First-principles data

* Rb2CaPbO4 [P2/m]: DFT-r2SCAN mean electronic relative permittivity 3.934, long-wavelength refractive index (mean over directions) 1.984
* BaCd2C3N6 [C2/m]: DFT-PBEsol mean electronic relative permittivity 4.250, long-wavelength refractive index (mean over directions) 2.062
* GaAl3BP5 [R3m]: DFT-PBEsol (remark: doubtful) mean electronic relative permittivity 9.450, long-wavelength refractive index (mean over directions) 3.074
* Na3BiSe4 [I-42m]: DFT-r2SCAN (remark: doubtful) mean electronic relative permittivity 4.700, long-wavelength refractive index (mean over directions) 2.168